Simulation summary

Calculations on Sn₂STe (space group Pmmn) with PET-MAD-S 1.6 (machine-learned potential) yield a cell volume per atom of 29.4 Å3/atom. Calculations on Bi₂Mg₂Ca (space group P3̄m1) (-0.5% biaxial strain parallel to (0001)) with PBE+D3(BJ) yield a lowest zone-center optical phonon frequency (negative if imaginary) of 62.05 1/cm. Calculations on Cu₂SeTe (space group P6̄m2) (ε_[0001] = -0.8%, uniaxial) with PET-OMAD-S (machine-learned potential) yield a cell volume per atom of 18.1 Å3/atom. Calculations on Co3NiGe2 (space group Pm) (+1.5% shear strain between [100] and [010]) with GGA-PBEsol yield an average nearest-neighbor distance ⟨dNN⟩ of 2.347 Å, a shortest Co–X distance (X in the first shell) of 2.319 Å and a maximum first-shell Co–neighbour separation r_max of 2.761 Å. With MACE-MPA-0 (machine-learned potential), we obtain for PbGeSi (space group P3m1) a formation energy from the elements of 0.28 eV/atom. With LDA, we obtain for ScBAs2 (space group P3m1) (remark: without LO-TO splitting) a highest-frequency Γ mode without LO–TO splitting of 636 1/cm. Calculations on Mo₂S₃Se (space group P3m1) (ε_[11̄00] = +0.5%, uniaxial) with HSE06@PBE yield a computed minimum direct band gap of 1.923 eV. With GFN1-xTB (tight binding), we obtain for CuPt-ordered In₂PAs a cell volume per atom of 27.2 Å3/atom. Calculations on Ga₂TeSe (space group P6̄m2) (ε_[112̄0] = -1%, uniaxial) with PBE+D3(BJ) yield an E_strain of 0.746 meV/atom and an applied uniaxial stress (σ > 0 for tension) of -0.761 GPa. Calculations on a 2D sheet of WAsBr (+1% equibiaxial in-plane strain) with r²SCAN (remark: doubtful) yield an EA of 5.12 eV. Calculations on HgAgO (space group P4/mmm) with GGA-PBEsol yield a cell volume per atom of 16.8 Å3/atom. With r²SCAN, we obtain for Li₃Y (space group Fm3̄m) a density of states within about 0.2 eV of the Fermi energy of 1.109 states/eV per atom, a mean Fermi speed of 3.191 10⁵ m/s, an elastic tensor component C11 of 15.47 GPa, an elastic tensor component C12 of 23.87 GPa and an elastic tensor component C44 of 1.37 GPa. With LDA, we obtain for Sn₂SSe (space group R3̄m) (-1% biaxial strain parallel to (101̄0)) an E_strain of 1.343 meV/atom and an average in-plane stress (tensile positive) of -0.833 GPa. With revPBE, we obtain for NiO (space group R-3m) (+2.4% uniaxial strain along [0001], other dimensions held) a maximum local spin moment of 1.353 Bohr magnetons. In experiments on unstrained NiO (rhombohedral, R-3m), the ordered moment is 2 μB (for Ni, neutron diffraction). Calculations on wurtzite indium arsenide (-3% biaxial strain parallel to (0001)) with GGA-PBEsol yield a strain component in the direction normal to (0001) of 1.796 %. Calculations on Hg₆SSe₂Te₃ (space group P3m1) with Stillinger-Weber (force field) yield a VRH shear modulus G of 16.25 GPa, a Young's modulus (Voigt–Reuss–Hill average) of 43.81 GPa, an elastic tensor component C11 of 70.95 GPa, an elastic tensor component C12 of 37.40 GPa, an elastic tensor component C13 of 34.97 GPa and an elastic tensor component C33 of 75.77 GPa.